First-principles data

formula, system, theory, remark, result
an O vacancy in amorphous In-Ga-Zn oxide (In:Ga:Zn = 3:1:1), "168-atom sample no. 1, Fermi level at the conduction band minimum, against ½O2", HSE06 (relaxed in HSE06), a learned potential made the glass; not checked against measurements, "formation energy of the energetically most favourable site, charge +2 1.69 eV; formation energy of the energetically most favourable site, charge 0 2.53 eV"
oxygen vacancy in amorphous indium–gallium oxide (In:Ga atomic ratio 2:1), "180-atom sample no. 6, Fermi level at the conduction band minimum, against ½O2", HSE06 (relaxed in HSE06), a learned potential made the glass; not checked against measurements; corrected for the glass's own relaxation, "formation energy of the energetically most favourable site, charge +2 1.45 eV"
low-density a-InGaZnO₄ (5.24 g/cm³) with interstitial H, "168-atom sample no. 6, Fermi level at the conduction band minimum, against ½H2", DFT-HSE06, a learned potential made the glass; not checked against measurements; includes a lasting rearrangement of the glass, minimum formation energy across sites in the -1 charge state (O–H configuration with two electrons trapped nearby) -0.18 eV
"H_i defect in amorphous In-Ga-Zn oxide, cation ratio In:Ga:Zn = 4:2:3", "168-atom sample no. 1, Fermi level at the conduction band minimum, against ½H2", DFT-r2SCAN, a learned potential made the glass; not checked against measurements, "formation energy of the energetically most favourable site, charge +1 -1.40 eV; lowest formation energy over sites at charge -1, considering only hydride configurations at -1 1.00 eV"